{"compound": "aluminium trifluoride", "system": "PKA on the F sublattice, α-AlF3 structure, struck atom bonded to 2 Al, 176-atom cell, T = 0 K, recoil about 3° off [0001] and 54° off the nearest bond vector, passing 0.8 Å from the F atom 4.1 Å ahead, one 15.7 eV recoil run", "method": "RPBE on r2SCAN geometries", "remark": "not checked against measurements", "stored energy of the relaxed damage [eV]": 5.62}
{"compound": "gallium monophosphide", "space_group": "F-43m, cubic", "system": "PKA on the Ga sublattice, PKA coordinated by 4 P, 144-atom supercell, 0 K, recoil direction [-1 -0.72 0.65], 11° from the direction to a bonded neighbor, impact parameter 0.5 Å with the P atom 2.3 Å ahead, single trajectory, PKA energy 17.2 eV", "method": "DFT (r2SCAN)", "remark": "not checked against measurements", "stored energy of the relaxed damage [eV]": 3.04}
{"compound": "Si2N2O", "system": "recoiling Si atom, sinoite structure, axes c < b < a, bonded to 3 N and 1 O, 200-atom cell at 0 K, kicked about 3° off [100], 59° from pointing at a bonded neighbour, on a line that passes 1.5 Å from the N atom 0.9 Å ahead, one trajectory after a recoil of 51.4 eV", "method": "PBEsol on r2SCAN geometries", "remark": "not checked against measurements; run without spin, though a magnetic state lies lower", "stored energy of the relaxed damage [eV]": 18.16}
{"compound": "carborundum", "space_group": "P63mc, hexagonal", "system": "PKA on the C sublattice, 4H, one of the inequivalent sites, 4 bonds to Si, 192-atom cell, T = 0 K, recoil ~3° off [10-10], 59° off the vector to a bonded neighbor, impact parameter b = 0.7 Å for Si lying 3.5 Å ahead, E_PKA = 32.6 eV, single run", "method": "HSE06 on r2SCAN geometries", "remark": "not checked against measurements; run without spin, though a magnetic state lies lower", "stored energy of the relaxed damage [eV]": 11.72}
{"compound": "gallium mononitride", "space_group": "P63mc, hexagonal", "system": "PKA on the Ga sublattice, wurtzite lattice, 4 N nearest neighbours, simulation cell of 192 atoms at 0 K, initial velocity at roughly 3° to [0001] and 3° to the direction towards a bonded neighbour, along a line passing 0.1 Å from the N atom 1.9 Å in front, a single 42.8 eV recoil event", "method": "HSE06 on r2SCAN geometries", "remark": "not checked against measurements", "stored energy of the relaxed damage [eV]": 7.98}
{"compound": "HfO2", "system": "recoiling O atom, monoclinic baddeleyite structure, axes a < b < c, β = 99°, bonded to 3 Hf, 192-atom cell at 0 K, kicked along [0.28 -0.91 -1], 45° from pointing at a bonded neighbour, on a line that passes 0.3 Å from the O atom 2.5 Å ahead, one trajectory after a recoil of 39.1 eV", "method": "DFT (r2SCAN)", "remark": "not checked against measurements", "stored energy of the relaxed damage [eV]": 5.08}
{"compound": "moly disulfide", "system": "PKA on the S sublattice, 2H stacking, CN = 3 (Mo), 150-atom cell, 0 K, cell parameters from r2SCAN+rVV10, launched about 3° from a bond line, towards the bonded atom, 3° off the nearest bond, 47° to c, miss distance 0.1 Å from the Mo atom 2.4 Å in front, one MD trajectory, 24.8 eV PKA", "method": "DFT (r2SCAN)", "remark": "not checked against measurements", "stored energy of the relaxed damage [eV]": 6.05}